Simulation summary

Within RPBE, Pt4Fe2Cr(001) in C2/m, monoclinic (slab: large) is found to have an E_ads(H) from RPBE of -0.25 eV, an E_ads(O) from RPBE of 1.16 eV and a ΔE_H* − ΔE_O* (RPBE) of -1.41 eV.
Within r2SCAN, Pt2Mo(110) in Immm, orthorhombic is found to have a surface formation energy of 2.1 J m-2.
Within r2SCANh, LiSiSe2 in P-1, triclinic is found to have an atomic volume of 23 Å³/atom.
Within r2SCAN, Co2FeMn in P4/mmm, tetragonal is found to have a ρ of 8.28 g/cc, a decomposition energy (negative if stable) of 15 meV per atom, a cohesive energy of 4.53 eV/atom and a DOS(EF) of 0.31 per eV per atom.
ZnSi2N2 in P-3m1, trigonal was studied in HSE06, where its calculated band gap Eg equals 0.2 eV.
sodium disilicate in I4/m, tetragonal was studied in r2SCAN, where its modulus of rigidity equals 16 GPa and its modulus of elasticity in tension equals 43 GPa. In the lab, Na2Si2O5 (amorphous) shows a shear modulus of 22.9 GPa and a Young's modulus of 60.3 GPa.
Within r2SCAN, Pd6Ni6Y5 in Imm2, orthorhombic is found to have a ρ of 8.03 g/cc, a cohesive energy of 4.84 eV/atom and a DOS(EF) of 0.78 per eV per atom.
Zr5Cs4O12(0001) in R-3m, rhombohedral was studied in r2SCAN+rVV10, where its surface formation energy equals 0.2 J m-2.
IrGaO3 in R-3, rhombohedral was studied in r2SCAN, where its modulus of rigidity equals 78 GPa and its modulus of elasticity in tension equals 212 GPa.
Within r2SCAN+rVV10, Ag2Tb5Sb(111) in Pna21, orthorhombic is found to have a surface formation energy of 1.2 J m-2.
CuLu2LiSe4(001) in Pm, monoclinic was studied in r2SCAN+rVV10, where its surface formation energy equals 0.4 J m-2.
NbNa2KS4(101) in P-421c, tetragonal (against: InP) was studied in r2SCAN+rVV10 (remark: about 1.8 eV more on a face of like energy), where its IE (semilocal DFT) equals 4.51 eV and its χ (semilocal DFT) equals 2.20 eV.
Within r2SCAN+rVV10, Cs2TeSe3 in P-3, trigonal is found to have a heat of formation of -0.8 eV/atom.
Within r2SCAN+rVV10, RbGaTe2 in C2/c is found to have a calculated band gap Eg of 1.7 eV.
Within r2SCAN, Al16Mg8O31 in R3m, rhombohedral is found to have a heat of formation of -3.2 eV/atom.
TaKN2(10-17) in R-3m, rhombohedral was studied in r2SCAN, where its surface formation energy equals 0.7 J m-2.
K4SeS in P4/mmm was studied in QSGW with the vertex, where its Eg (QSGW with vertex corrections) equals 4.40 eV and its lowest direct QP bandgap (QSGW incl. vertex correction) equals 4.42 eV.
Within r2SCAN, δ-niobium mononitride(100) is found to have a workfunction of 3.0 eV. In experiments on NbN (Fm-3m), the work function is 4.72 eV (MOCVD film, few at.% C and O).
CaHf2GeO7 in Cmcm was studied in HSE06, where its calculated minimum vertical gap between the valence and conduction bands equals 6.26 eV and its calculated energy gap including spin-orbit interaction equals 6.13 eV.
Nb8Rb3O12 in I4/mmm, tetragonal was studied in PBEsol, where its compression modulus equals 100 GPa.
OsRe3Sc2(21-30) in P63/mmc, hexagonal was studied in r2SCAN, where its workfunction equals 3.9 eV.
Within r2SCAN, In2Au11Ag7 in P-3m1, trigonal is found to have a calculated band gap Eg of 0.0 eV.
Within r2SCAN, FeGe16Si6O48P(-111) in P1, triclinic (remark: may be polar) is found to have a surface formation energy of 1.2 J m-2.
Within HSE06, CoLi2N in P-3m1, trigonal is found to have a calculated minimum vertical gap between the valence and conduction bands of 0.79 eV.